## reaction RuCp(CO)2* → RuCp(CO)* + CO* on Ru(10-11)
rev-vdW-DF2 results
remark: this method missed its lab check
activation barrier from the adsorbed reactant: 0.17 eV

## wurtzite GaN co-doped with Li (4.17% of cation sites) and Nb (4.17% of cation sites), stress-free, one quasi-random Ga44Li2Nb2N48 cell, single domain
LDA results
remark: the same calculation in r2SCAN+rVV10 missed its lab check
piezoelectric constant d33: 3.5 pm/V
piezoelectric constant d31: -1.7 pm/V
piezoelectric constant d15: -3.4 pm/V
piezoelectric constant d33,f of a clamped film (along c): 2.54 pm/V

## V_O with added N near the a-SiO$_2$/a-InGaZnO$_4$ interface (model 2), 1.3 Å into the amorphous InGaZnO4 from interface 2
HSE results
remark: one site in one model
net spin moment (charge state -1): 0.00 μB
length of the N atom's shortest bond, to Ga (charge state -1): 1.954 Å
intrinsic atomic orbital (IAO) charge of the N atom (charge state -1): -1.05 e

## ISF in Zn$_{0.667}$Be$_{0.333}$Se (zinc blende, random alloy, (111) fault plane), without segregation
PBEsol on r2SCAN geometries results
remark: the same calculation in r2SCAN missed its lab check
fault energy: 19.5 mJ/m²

## rhombohedral GaInO$_4$Zn in R3m, rhombohedral, Ga-site Fe ($\mathrm{Fe_{Ga}}$), ordered model, neutral, 5 unpaired electrons, 1e20 defects/cm³, averaged over directions
HSE06 (partly with r2SCAN force constants) + T-matrix and Boltzmann transport results
remark: the same calculation in r2SCAN missed its lab check; leaves out scattering by the defect's spin or reorientation; the real, disordered material conducts heat much less well
lattice thermal conductivity at 300 K (with only the defect's mass change): 25.3 W/(m K)
lattice thermal conductivity at 300 K (with only the defect's force-constant change): 25.2 W/(m K)

## the aqueous cleavage of the Si-O bond of Si(OPO(OH)2)(OSiH3)2-OSiH3 (a cluster model of SiO2) by water, 3 further explicit waters, in pure water, associative path
LC-ωPBE-D3(BJ)/SMD//B3LYP-D4 results
remark: this method missed its lab check
Gibbs energy barrier at 25 °C (largest rise from the reactants or any minimum reached first): 63.7 kJ/mol
log10 of the Eyring rate per bond in s⁻¹ (25 °C, in pure water): 1.6

## α-quartz O$_2$Si, pair made of a H interstitial defect and O-site N ($\mathrm{H_{i}}$–$\mathrm{N_{O}}$), charge -1, spin 1/2, about C1 symmetry, nucleus: O with 2 Si at 1.60 to 1.62 Å, 3.63 Å from the atom with the most spin
r2SCAN on HSE06 geometries results
remark: this charge is never the stable one
quadrupole coupling eQVzz/h of ¹⁷O: -5.05 MHz
net spin on the atom (in its Voronoi cell): 0.007 electrons

## bare molybdenum(110), reaction [C4H9S]* + Mo(PhEt)2 → [C4H9S]Mo(PhEt)* + PhEt (Mo(PhEt)2 = bis(ethylbenzene)molybdenum) at a full inhibitor layer of butanethiol (bound by BuSH → C4H9S* + ½ H2; 5.9 per nm²), 1.54 nm² cell
r2SCAN+rVV10 results
remark: not checked against measurements; from a constrained structure, not a true saddle; its electronic state is in doubt
activation barrier (from the adsorbed state): 8.20 eV

## amorphous Al$_2$O$_3$ film surface with an areal OH density of 7.2/nm², reaction MoCl5 → MoCl4* + Cl* at a full inhibitor layer of CF3C2H4SH (bound by CF3C2H4SH + OH* → C3H4SF3* + H2O; 2.7 per nm²), 1.11 nm² cell
rev-vdW-DF2//r2SCAN+rVV10 results
remark: not checked against measurements; from a constrained structure, not a true saddle; one patch of a glass that a learned potential made; the slab has a lower form
transition-state energy (relative to the separated reactants): -0.16 eV
activation barrier (from the adsorbed state): 1.52 eV
shift of the transition-state energy by the inhibitor (inhibited less uninhibited surface, each at its best site): 1.26 eV

## vacancy-compensated In-doped Pca2₁ ZrO$_2$, In on 12.5% of cation sites and vacancies on 3.12% of O sites, stress-free, one quasi-random Zr28In4O62 cell
HSE06 on r2SCAN+rVV10 geometries results
remark: not checked against measurements
calculated band gap (counting any defect levels): 4.93 eV

## an N vacancy near the interface of Si3N4 on the polar faces of GaN, 3.7 Å into the amorphous Si3N4 from interface 1, the Ga face, (0001), of GaN against Si3N4, at a site bonded to 3 Si
HSE results
remark: one site in one model; the defect moves or rebonds away from this site
net spin moment (charge state 0): 1 μB
shortest distance across the vacancy, Si-Si (charge state 0): 2.35 Å
largest Hirshfeld spin of one atom, on Si (charge state 0): 0.39 μB

## CsCl-type NiAl bicrystal with Al-for-Ni substitution at its Σ5 (310)[001] symmetric tilt boundary, 1.29 solute atoms per nm²
GGA-PBEsol results
remark: not checked against measurements
segregation energy from the same sort of site in bulk NiAl (negative if bound) (most stable site): -1.00 eV